Simulation summary

Compound, Space group, Theory, Result
RaCuSF, No. 129, r2SCAN, conduction-band effective mass parallel to the ab plane 0.34 m0; electron effective mass m_e* along the c direction 1.3 m0
Nd4Cu(TeO3)5Cl3, No. 5, r2SCAN, electron mass parallel to the b-axis 1.2 m0; electron effective mass in a direction tilted 5 degrees from the c axis 8.3 m0; effective mass of conduction electrons along a direction inclined 5° to the reciprocal lattice vector a* 25 m0
chalcopyrite ZnSnP2, No. 122, r2SCAN, conduction-band effective mass parallel to the ab plane 0.11 m0; electron effective mass m_e* along the c direction 0.12 m0
BaLa3Ti4O12, No. 1, r²SCAN+U, electron m* at 19° relative to the a axis 1.4 m0; effective mass of electrons at an angle of 20° to the crystallographic b axis 1.9 m0; effective electron mass at 7° to the ab-plane normal 2.2 m0
CuZnAuO4, Imma, r2SCAN, electron mass parallel to the b-axis 0.85 m0; effective electron mass in the a direction 0.88 m0
Rb3ErY2Se6, No. 12, r²SCAN+rVV10, effective electron mass in the a direction 0.47 m0; electron mass parallel to the b-axis 0.47 m0; conduction-band effective mass normal to the (001) plane 0.69 m0
KCo(SO4)2, No. 12, r²SCAN+U, effective electron mass in the a direction 3.0 m0; electron mass parallel to the b-axis 6.0 m0
CaCeO2Te, No. 107, r2SCAN, conduction-band effective mass parallel to the ab plane 14 m0; electron effective mass m_e* along the c direction 17 m0